1. GaAsSb (75% Sb)/Al0.6875Ga0.3125As0.625Sb0.375 heterojunction on InP(001): HSE06 + spin-orbit coupling electron barrier from GaAs0.25Sb0.75 into Al0.6875Ga0.3125As0.625Sb0.375 0.272 eV, hole barrier from GaAs0.25Sb0.75 into Al0.6875Ga0.3125As0.625Sb0.375 0.616 eV, theoretical band gap of GaAs0.25Sb0.75 0.634 eV, theoretical band gap of Al0.6875Ga0.3125As0.625Sb0.375 1.522 eV